Simulation summary

Formula	Space group	Case	Functional	Remark	Result
α-cristobalite SiO2(101) with 4.9 single silanols per nm²	-	band of the bend of CH bonded to two C and Ru (mixed with the C-C stretch of CH bonded to two C and Ru; the 4th highest in wavenumber of 6 such; 2 modes per cell) at the reacting site after the step O-H* + RuCpEt(CO)2 → O-Ru(C5H5)(CO)2* + C2H6, 1.6 nm² cell	r2SCAN+rVV10	not checked against measurements; the product may have lower forms	I_IR per cell (E ⊥ surface) 4.7 km/mol
monoclinic HfO₂	P2₁/c, no. 14	copper–lanthanum complex (Cuᵢ–La_Hf), charge 0, atom: Hf with 7 O at 2.02 to 2.26 Å and 1 Cu at 2.50 Å, 2.5 Å from the defect	r2SCAN ΔSCF	such values missed their lab check, which had only other elements; the frozen core may make Hf's shifts 10 to 20% too large	Hf 4f binding energy shift with respect to the pristine bulk -0.32 eV; Hf 4f BE shift due to initial-state effects, relative to the perfect lattice -0.20 eV; final-state term of the Hf 4f CLS (referenced to the defect-free bulk) -0.12 eV